Computed values

Ca3SiO [Imma], Ir substituting for Ca (10-fold site), 1 in 18 / LDA (remark: doubtful: it includes the strain energy of another functional's geometry) / substitutional energy: 3.90 eV
Fr3HBr2 [P-3m1] / PBEsol / volume: 43.7 Å³ per atom